Relaxed structures from a DFT study of the gas-phase protolysis Mo(OH)3F3 + H2O → Mo(OH)4F2 + HF

They can include metastable forms and fragments. Learned potentials proposed many of the starting structures.

A free molecule (2 F, 4 H, 1 Mo and 4 O atoms, singlet), relaxed in ωB97X-D3(BJ):
11
pbc="F F F"
Mo -0.065 0.018 -0.089
F -0.127 -1.163 -1.56
F -1.349 -1.138 0.769
O 1.069 -1.158 0.803
H 0.67 -1.896 1.284
O 1.172 0.872 -1.197
H 1.343 0.446 -2.049
O -1.634 0.851 -0.56
H -2.484 0.495 -0.266
O 0.291 1.319 1.181
H 1.114 1.354 1.685

The reactants' complex (3 F, 5 H, 1 Mo and 4 O atoms, singlet), relaxed in ωB97X-D3(BJ):
13
pbc="F F F"
Mo -0.498 0.095 -0.682
F -2.016 0.62 0.289
F -0.347 -1.268 0.651
F -1.621 -1.178 -1.482
O -0.962 1.535 -1.746
H -1.733 2.075 -1.528
O 0.763 0.92 0.301
H 1.233 0.541 1.111
O 0.733 -0.535 -1.909
H 0.448 -1.123 -2.623
O 1.63 -0.436 2.319
H 0.951 -1.092 2.079
H 1.42 -0.156 3.219
